Calculated properties

| formula | space group | case | functional | remark | result |
|---|---|---|---|---|---|
| tetragonal indium aluminum phosphide InAlP2 | P-4m2, no. 115 | Mn_{In} defect | r2SCAN with HSE06 band edges | this method missed its lab check on levels | zero phonon line (electron capture at charge 0) 1.59 eV; relaxation energy (electron capture at charge 0) 0.24 eV; mean phonon energy (electron capture at charge 0) 38 meV; lower bound on the Huang Rhys factor (electron capture at charge 0) 6.3; classical barrier to nonradiative capture (electron capture at charge 0) 1.87 eV; emission width at 300 K (electron capture at charge 0) 0.29 eV |
| model 2 of an O vacancy with added 2 H near the a-HfO2/a-SiO2 interface | - | 1.0 Å into the amorphous HfO2 from interface 1 | hybrid DFT (HSE06) | one site in one model; this method missed its lab check | isotropic Hf-177 hyperfine coupling of the atom with the most spin (charge state +1) 47.2 MHz |
| gaseous SnF(OH)3 | - | name: fluorotrihydroxotin | G0W0@ωB97X-D3(BJ)//ωB97X-D3(BJ) | not checked against measurements | binding energy of occupied level 8 (counted from the highest, with levels of like energy grouped) 19.1 eV; binding energy of occupied level 9 (counted from the highest, with levels of like energy grouped) 31.3 eV; binding energy of occupied level 10 (counted from the highest, with levels of like energy grouped) 35.8 eV |
| GaAs(110) with adsorbed OH (one per top Ga) and H (one per top As) | - | reaction O-H* + Ti(NMe2)4 → O-Ti(NMe2)3* + HNMe2 (first ligand exchange), 1.35 nm² cell | ωB97M-V//r2SCAN+rVV10 | r2SCAN+rVV10 missed its lab check on barriers | activation barrier (from the adsorbed state) 0.37 eV; transition-state energy (relative to the separated reactants) -0.66 eV; reverse barrier (from the adsorbed products) 0.87 eV |
| the aqueous cleavage of the Si-H bond of SiH2(GeH3)-H (a cluster model of SiGe) by water (helped by NH3) | - | 3 further explicit waters, etchant at 1 mol/L, associative path | PBE0-D3(BJ)/SMD//B3LYP-D4 | this method missed its lab check; the change with temperature is unreliable | log10 of the Eyring rate per bond in s⁻¹ (80 °C, 1 mol/L of etchant) -1.2 |
| amorphous indium-gallium oxide (3:1 In:Ga) | - | In atom (bonded to 6 O; 2.61 Å from the defect) at interstitial H (charge -1; as a hydroxyl; nearest metals In at 2.6 Å, In at 2.6 Å, In at 2.9 Å, In at 3.2 Å and In at 3.5 Å) | LAK on r2SCAN geometries | such values missed their lab check, which had only other elements; a learned potential made the glass; metals trap two of the electrons, and in HSE06 such forms are almost never as stable as charge +1 | quadrupole coupling C_Q of ¹¹⁵In 253 MHz |
| β-Si3N4(0001) with 6.0 NH2/nm² and 6.0 NH/nm² | - | band of the Si-N stretch of NH bonded to Hf and Si (one mode per cell) at the reacting site after the step N-Hf(NH2)(NEtMe)2* + NH3 → N-Hf(NH2)2(NEtMe)* + HNEtMe (earlier: Hf(NEtMe)4 binds at N-H and loses NEtMe as HNEtMe, then NH3 replaces the grafted group's NEtMe with NH2, releasing HNEtMe), 1.5 nm² cell | r2SCAN+rVV10 | not checked against measurements; the product may have lower forms | infrared intensity (per cell, field normal to the surface) 71 km/mol |
| monoclinic ZrO2 | P21/c | C on O's site next to Nb on Zr's site, charge 0, spin 1/2, on the O site with 4 Zr at a mean 2.21 Å, about C1 symmetry, nucleus: Zr with 6 O at 2.04 to 2.29 Å and 1 C at 2.38 Å, 2.38 Å from the atom with the most spin | hybrid DFT (HSE06) | hardly checked against measurements for such a metal; this charge is never the stable one; the isotropic part is numerically unsure by about 3 MHz; the isotropic part lacks core polarization | isotropic ⁹¹Zr hyperfine coupling a -51.2 MHz |